When Ag5Al3 (P-1) is calculated with r2SCAN meta-GGA, the Drude plasma frequency is 6.79 eV, the vF,rms is 10.9 ×10⁵ m/s, the product of resistivity and mean free path is 12.2 ×10⁻¹⁶ Ω m², the minimum plasma frequency is 6.21 eV, the plasma frequency along the direction where it is highest is 7.16 eV and the resistivity × MFP along the best axis is 11.0 ×10⁻¹⁶ Ω m². We ran r2SCAN meta-GGA on HfZr2Zn6 (P6/mmm) and found that its Drude plasma frequency is 4.31 eV, its vF,rms is 4.25 ×10⁵ m/s, its product of resistivity and mean free path is 11.9 ×10⁻¹⁶ Ω m², its minimum plasma frequency is 4.20 eV, its plasma frequency along the direction where it is highest is 4.52 eV and its resistivity × MFP along the best axis is 10.4 ×10⁻¹⁶ Ω m². We ran r2SCAN meta-GGA on Bi5Al2O12 (C2/m) and found that its Drude plasma frequency is 0.93 eV, its vF,rms is 1.19 ×10⁵ m/s, its product of resistivity and mean free path is 74.9 ×10⁻¹⁶ Ω m², its minimum plasma frequency is 0.61 eV, its plasma frequency along the direction where it is highest is 1.24 eV and its resistivity × MFP along the best axis is 44.8 ×10⁻¹⁶ Ω m². When SrPd4Au2 (I4/mmm) is calculated with r2SCAN meta-GGA, the Drude plasma frequency is 3.70 eV, the vF,rms is 5.50 ×10⁵ m/s, the product of resistivity and mean free path is 20.7 ×10⁻¹⁶ Ω m², the minimum plasma frequency is 3.29 eV, the plasma frequency along the direction where it is highest is 4.41 eV and the resistivity × MFP along the best axis is 14.7 ×10⁻¹⁶ Ω m². We ran r2SCAN meta-GGA on Ti2PtZn2 (I4/mmm) and found that its Drude plasma frequency is 4.75 eV, its vF,rms is 5.59 ×10⁵ m/s, its product of resistivity and mean free path is 12.5 ×10⁻¹⁶ Ω m², its minimum plasma frequency is 4.70 eV, its plasma frequency along the direction where it is highest is 4.86 eV and its resistivity × MFP along the best axis is 11.6 ×10⁻¹⁶ Ω m². When TaV3Se8 (P-6m2) is calculated with r2SCAN+rVV10, the Drude plasma frequency is 1.19 eV, the vF,rms is 2.85 ×10⁵ m/s, the product of resistivity and mean free path is 106 ×10⁻¹⁶ Ω m², the minimum plasma frequency is 0.06 eV, the plasma frequency along the direction where it is highest is 1.46 eV and the resistivity × MFP along the best axis is 70.9 ×10⁻¹⁶ Ω m². When Sc2NiRh (P4/mmm) is calculated with r2SCAN meta-GGA, the Drude plasma frequency is 5.68 eV, the vF,rms is 6.10 ×10⁵ m/s, the product of resistivity and mean free path is 9.55 ×10⁻¹⁶ Ω m², the minimum plasma frequency is 4.86 eV, the plasma frequency along the direction where it is highest is 6.05 eV and the resistivity × MFP along the best axis is 8.48 ×10⁻¹⁶ Ω m². When Sr8Pd2In (C2/m) is calculated with r2SCAN meta-GGA, the Drude plasma frequency is 2.11 eV, the vF,rms is 2.87 ×10⁵ m/s, the product of resistivity and mean free path is 34.6 ×10⁻¹⁶ Ω m², the minimum plasma frequency is 1.94 eV, the plasma frequency along the direction where it is highest is 2.28 eV and the resistivity × MFP along the best axis is 30.1 ×10⁻¹⁶ Ω m².